Computed values

Task: estimate the RPBE//r²SCAN+rVV10 result for the reaction N-H* + MgCp2 → N-Mg(C5H5)* + CpH (first ligand exchange) on AlN(10-10) surface terminated by one NH2 per top-layer Al and one H per top-layer N (0.93 nm² supercell) (remark: r2SCAN+rVV10 missed its lab check on barriers; a higher saddle may lie on the way).
Answer: energy barrier measured from the adsorbed state 0.82 eV, transition state energy with respect to the isolated reactants 1.54 eV, reverse barrier height with respect to the products in their adsorbed state 0.27 eV and overall activation energy, largest rise from any state to a later one, with desorption included 1.54 eV

Q: What does r²SCAN+rVV10 give for the reaction SiH2Cl2(g) → SiHCl2* + H* (dissociative adsorption) at the two atoms of one dimer (bare Ge and bare Ge) on clean Si(001)-2×1 (2.36 nm² cell) (remark: this method missed its lab check on barriers)?
A: The energy barrier measured from the adsorbed state is 0.52 eV, the transition state energy with respect to the isolated reactants is 0.06 eV, the reverse activation barrier E_a(rev) is 1.81 eV and the overall energy barrier (largest rise from any state to a later one) is 0.52 eV.